DFT results

We ran BEEF-vdW on rescaled rev-vdW-DF2 geometries on subsurface F interstitial at the Si-terminated CoSi2(111) surface (weakest-bound F at 10.1 atoms/nm² (5/cell), most stable subsurface site at depth ≤ 2.58 Å, others still adsorbed) (remark: the same calculation in rev-vdW-DF2 missed its lab check on pure metals; the thin clean slab is slightly more stable with its upper planes slid; a whole plane shifted sideways, so it may depend on the slab's size; metastable, as a structure with a displaced host atom lies lower) and found that its energy relative to F on the surface is 3.56 eV.
We ran RPBE on rescaled rev-vdW-DF2 geometries on subsurface F interstitial at the Si-terminated (112) surface of tetragonal MoSi2 (weakest-bound F at 4.8 atoms/nm² (4/cell), most stable subsurface site at depth ≤ 2.15 Å, others still adsorbed) (remark: the same calculation in rev-vdW-DF2 missed its lab check on pure metals; a host atom moved far off its site) and found that its energy relative to F on the surface is 3.97 eV.
When Al/Sc-terminated Al3Sc(111) with F in a subsurface interstitial position (least strongly bound atom of the F adlayer (10.3 nm⁻², 9 per cell), lowest-energy site at a depth of 2.15 to 4.3 Å, other adatoms remaining on the surface) is calculated with r2SCAN+rVV10 on rescaled rev-vdW-DF2 geometries (remark: the same calculation in rev-vdW-DF2 missed its lab check on pure metals; reference state: metastable, as a structure with a displaced host atom lies lower), the energy relative to F on the surface is 2.45 eV.
We ran BEEF-vdW on rescaled rev-vdW-DF2 geometries on interstitial fluorine just below the iridium (111) surface (least strongly bound atom of the F adlayer (5.2 nm⁻², 3 per cell), lowest-energy site at a depth of 2.15 to 4.3 Å, other adatoms remaining on the surface) (remark: the same calculation in rev-vdW-DF2 missed its lab check on pure metals; metastable, as a structure with a displaced host atom lies over 1 eV lower; reference state: metastable, as a structure with another adatom moved lies lower) and found that its energy relative to F on the surface is 6.40 eV.